First-principles data

formula; case; method; remark; result
gas-phase reaction RhCl3F3 + HCl → RhCl4F2 + HF; -; ωB97X-D3(BJ); a species has a lower, rearranged form; "interatomic distance R(Rh-Cl) of the newly created bond in the first product 2.30 Å; BO_Mayer(Rh–Cl) of the new bond in product 1 0.67; q_Rh (Hirshfeld, product 1) 0.54 e"
reactant-side complex (gas-phase protolysis, Rh(CH3O)Cl2 + CH3OH → Rh(CH3O)2Cl + HCl); singlet state; ωB97X-D3(BJ); -; "r(Rh–Cl) of the scissile bond 2.20 Å; Rh-Cl Mayer bond order (bond broken by the reaction) 0.99; r(H–O) of the scissile bond 0.97 Å; H-O Mayer bond order (bond broken by the reaction) 0.92; Rh–O distance (bond formed in the reaction) 2.15 Å; Mayer bond order of the new Rh–O bond made by the reaction 0.33"